Simulation summary

A (100) slab of RhCuSe4 [P2/m] (4.8 Å thick film) was studied in r²SCAN+SOC (remark: doubtful: it includes the strain energy of another functional's geometry), where its surface energy equals 0.50 J/m^2.
The V_Mn^{×} defect in ZrMnZn4 [F-43m] (24-atom host supercell, chemical potentials taken from the elemental phases) was studied in r²SCAN+rVV10 (remark: doubtful: it includes the strain energy of another functional's geometry), where its formation energy E_f equals 1.67 eV.
A (100) slab of stannite-type CuZn2InS4 (13.6 Å thick film) was studied in r2SCAN meta-GGA, where its conduction band minimum below the vacuum level equals 3.67 eV.
Within r2SCAN meta-GGA, the Zr_Sc defect (next to 1 As, 3 P and 2 S) in Sc6As2P3S [P-1] (substituted fraction x = 1/18) is found to have a DOS within ~0.4 eV of E_F of 0.231 states/eV per atom.
A (100) slab of AgCuAu2Sn2 [Immm] (7.9 Å thick film) was studied in r2SCAN meta-GGA, where its workfunction equals 4.38 eV.
The Al_Pt^{×} defect (next to 6 Al and 2 Cu) in Pt2CuAl3 [P-4m2] (24-atom host supercell, chemical potentials taken from the elemental phases) was studied in PET-OMAD-S (machine-learned potential), where its formation energy E_f equals 2.23 eV.
Sc2O2ClBr [Pmm2] was studied in rVV10 (remark: doubtful), where its average electron effective mass equals 1.75 m_e.
Within HSE06 hybrid DFT, a (001) slab of YIrSn [Pnma] (8.0 Å thick film) is found to have a calculated band gap of 0.00 eV.